Formula, Space group, Case, Functional, Remark, Result
LiNaMoS4, I-4, -, PBEsol, -, calculated smallest direct gap 1.687 eV
CdInSbSe, "R3m, rhombohedral", -, HSE06, -, calculated band gap 0.4 eV
Pd4Te, "P-42_1c, tetragonal", -, HSE12, -, calculated band gap 0.0 eV
V3Mo2Pd, P4/mmm, -, WC, -, density of states within about 0.2 eV of the Fermi level 1.072 states/eV per atom
Na3In2GaO6, "P-31m, trigonal", -1% uniaxial strain along [0001], optB88-vdW, -, calculated band gap 2.3 eV
Nb3In, P4/mmm, -, HSE06, doubtful: it includes the strain energy of another functional's geometry, formation energy -0.1 eV/atom
TiNbMn4, "F-43m, cubic", -, LDA, doubtful, formation energy -0.3 eV/atom
Ru2CuNi, "P4mm, tetragonal", -, MACE-MPA-0 (machine-learned potential), -, shear modulus (Hill average) 100.2 GPa; Young's modulus (Hill average) 258.9 GPa; elastic constant C11 350.7 GPa; elastic constant C12 110.9 GPa; elastic constant C13 171.8 GPa; elastic constant C33 262.9 GPa
BiMoN3, "Cmcm, orthorhombic", -3% biaxial strain in the (001) plane, PBEsol, -, volume 14 Å³/atom
Ti2GaS, R3m, -, r2SCAN, -, density 5.085 g/cm³; mean distance to the nearest neighbour 2.461 Å; lattice constant a 3.309 Å; lattice constant c 20.41 Å; mean distance from the Ga site to its 13 nearest neighbours 3.070 Å
PSF3, "Pmn2_1, orthorhombic", at 1 GPa, PET-MAD-S 1.6+D3(BJ) (machine-learned potential), -, volume 16 Å³/atom
Hf2As3S, "P4mm, tetragonal", -, rev-vdW-DF2, -, density of states within about 0.2 eV of the Fermi level 0.188 states/eV per atom
MgZn2SSe2, "Cmc2_1, orthorhombic", -, HSE06, -, calculated band gap 3.2 eV
Al3ZnIn2, "P4/mmm, tetragonal", -, WC+SOC, doubtful, density of states within about 0.2 eV of the Fermi level 0.400 states/eV per atom
GaAl5N3As3, "P3m1, trigonal", -, PBEsol, -, volume 16 Å³/atom
CsLaIn2Br6, "R3, rhombohedral", -, PBEsol, without LO-TO splitting, highest zone-center phonon frequency 152 cm-1